Calculated properties

Rb2SrSn2Te4 (C2/m) | r2SCAN+rVV10 shifted to the HSE06 gap | refractive index n_b at 589 nm 3.17 | refractive index at 589 nm for light polarized almost perpendicular to the bc plane 2.94 | n(589 nm) at 3° from c 3.17